Computed values

Lu$_3$PdNi$_2$ (space group P4/mmm), +2% isotropic strain within the (100) plane by r²SCAN -> density of states within about 0.2 eV of the Fermi energy 0.604 states/eV per atom, strain energy per atom 7.946 meV/atom, avg. in-plane stress (+ = tension) 3.644 GPa
LaPd2 (space group Fd-3m), on the lattice of YbPd2 by r²SCAN (remark: doubtful: two programs disagree under PBEsol) -> density of states within about 0.2 eV of the Fermi energy 0.516 states/eV per atom
Pt2NiAg3 (space group C2/m) by r²SCAN -> density of states within about 0.2 eV of the Fermi energy 0.571 states/eV per atom
Ta2Mn3Al (space group P4/mmm) by DFT-LDA -> density of states within about 0.2 eV of the Fermi energy 1.004 states/eV per atom, DOS spin polarization near E$_F$ -69.95 %, highest spin magnetic moment among all atomic sites 0.810 μ_B
Sc$_3$Ag$_2$Hg (space group P4/mmm) by HSE -> density of states within about 0.2 eV of the Fermi energy 0.505 states/eV per atom
CrFe5Al2 (space group I4/mmm), -2.4% uniaxial strain along [001] by r²SCAN (remark: doubtful: it relaxed to a cell whose proportions differ from the given one's by over 8%) -> density of states within about 0.2 eV of the Fermi energy 0.536 states/eV per atom, DOS spin polarization near E$_F$ 6.64 %, highest spin magnetic moment among all atomic sites 2.728 μ_B, M$_{orb}$ for the most magnetic atomic species 0.049 μ_B, strain energy per atom 2.280 meV/atom, stress along the uniaxial loading direction (positive for tension) -3.595 GPa
Hf$_3$S$_4$Te$_2$ (space group C2/m) by optB88-vdW -> density of states within about 0.2 eV of the Fermi energy 0.130 states/eV per atom
CoRu$_7$ (space group Fm$\bar{3}$m), lattice fixed to that of CoNi$_7$ by optB86b-vdW -> density of states within about 0.2 eV of the Fermi energy 0.711 states/eV per atom, highest spin magnetic moment among all atomic sites 0.000 μ_B
InAl$_2$N$_2$P (space group P3m1) by MS1 -> density of states within about 0.2 eV of the Fermi energy 0.057 states/eV per atom
SmCuO3 (space group Pm-3m) by GGA-PBEsol -> density of states within about 0.2 eV of the Fermi energy 1.464 states/eV per atom, DOS spin polarization near E$_F$ 85.41 %, highest spin magnetic moment among all atomic sites 5.108 μ_B
AgCu$_2$BiSe$_4$ (space group I$\bar{4}$2m) by DFT-LDA -> density of states within about 0.2 eV of the Fermi energy 0.562 states/eV per atom
lanthanum (space group I4/mmm) by WC -> density of states within about 0.2 eV of the Fermi energy 2.004 states/eV per atom, average Fermi velocity 3.998 10⁵ m/s
AuPTe (space group Cm), +2.4% [010] uniaxial strain by DFT-LDA (remark: doubtful: the k-mesh, or the interpolation on it, may be too coarse) -> density of states within about 0.2 eV of the Fermi energy 0.304 states/eV per atom
Rh$_3$IrAl$_4$ (space group P4/mmm), +2% isotropic strain within the (110) plane by TM -> density of states within about 0.2 eV of the Fermi energy 0.324 states/eV per atom
LaNiSb (space group P63/mmc), +3.6% biaxial strain in the (10-10) plane, other dimensions held by GGA-PBEsol -> density of states within about 0.2 eV of the Fermi energy 0.536 states/eV per atom, strain energy per atom 31.41 meV/atom, avg. in-plane stress (+ = tension) 5.686 GPa
Nb$_7$Co (space group Im$\bar{3}$m) by GGA-PBEsol -> density of states within about 0.2 eV of the Fermi energy 0.947 states/eV per atom, DOS spin polarization near E$_F$ 1.22 %, highest spin magnetic moment among all atomic sites 0.412 μ_B
TaMoRu3Co3 (space group P-4m2), +1.5% shear strain between [100] and [001] by GGA-PBEsol -> density of states within about 0.2 eV of the Fermi energy 0.931 states/eV per atom, strain energy per atom 1.759 meV/atom, σ$_{shear}$ 2.922 GPa
Hf3ZrC2 (space group Pm), +2% uniaxial strain along [010] by r²SCAN (remark: doubtful: the average over energy may be far from the value at the Fermi level itself, and can even change the other way) -> density of states within about 0.2 eV of the Fermi energy 0.553 states/eV per atom
fluorite-type PtAl2 (space group Fm-3m), +1% uniaxial strain along [111] by LAK -> density of states within about 0.2 eV of the Fermi energy 0.378 states/eV per atom, average Fermi velocity 10.38 10⁵ m/s, strain energy per atom 0.883 meV/atom, stress along the uniaxial loading direction (positive for tension) 1.542 GPa
W$_2$TiS$_2$Se$_2$Te$_2$ (space group P3m1) by rev-vdW-DF2 -> density of states within about 0.2 eV of the Fermi energy 0.450 states/eV per atom, DOS spin polarization near E$_F$ 23.70 %, highest spin magnetic moment among all atomic sites 0.213 μ_B
TiCo$_4$Ge$_3$ (space group I4/mmm), pressurized to 9 GPa by GGA-PBEsol -> density of states within about 0.2 eV of the Fermi energy 0.909 states/eV per atom, DOS spin polarization near E$_F$ -49.53 %, highest spin magnetic moment among all atomic sites 0.573 μ_B
tetrataenite (NiFe) by GGA-PBEsol -> density of states within about 0.2 eV of the Fermi energy 0.640 states/eV per atom, average Fermi velocity 4.601 10⁵ m/s, DOS spin polarization near E$_F$ -26.61 %, highest spin magnetic moment among all atomic sites 2.552 μ_B, ΔE (vs. P42/mmc phase) -18.28 meV/atom [expt.: Fe0.5Ni0.5 (alloy, Fm-3m): ordered moment = 2.54 μB (single crystal, for Fe, 300 K, disordered, neutron scattering)]
Nb$_8$Ni (space group I4/mmm) by GGA-PBEsol -> density of states within about 0.2 eV of the Fermi energy 0.981 states/eV per atom
Sn$_2$Zn$_3$Se$_2$Te$_3$ (space group Imm2) by r²SCAN -> density of states within about 0.2 eV of the Fermi energy 0.209 states/eV per atom